{"formula": "Er2RuIr", "sg": "Fm-3m", "case": "(211) surface", "xc": "r2SCAN", "vacuum work function [eV]": 3.33}
{"formula": "Hf3P (023)", "sg": "Cmcm, #63", "xc": "r2SCAN", "vacuum work function [eV]": 4.07}
{"formula": "Be2Ni3Zr (100)", "sg": "Cmmm, #65", "case": "no spin", "xc": "LDA", "vacuum work function [eV]": 4.64}
{"formula": "AlW2Ti2ZrC4 (10-16)", "sg": "P63/mmc, #194", "xc": "r2SCAN", "vacuum work function [eV]": 4.60}
{"formula": "GaTi2N MAX phase (10-10)", "xc": "r2SCAN", "vacuum work function [eV]": 3.88}
{"formula": "Mg2Pd8P", "sg": "P4/mmm", "case": "(001) surface", "xc": "r2SCAN", "vacuum work function [eV]": 5.14}
{"formula": "Ti3P (010)", "sg": "Cmcm, #63", "xc": "PBEsol", "vacuum work function [eV]": 4.04}
{"formula": "TaCoSi", "sg": "Pnma", "case": "(112) surface, no spin", "xc": "PBEsol", "vacuum work function [eV]": 4.68}